DFT results

At the r²SCAN level, Sn4IrRhCa2 in Amm2 shows a permittivity at 633 nm (ε1) of 2.2 and a permittivity at 633 nm (ε2) of 14.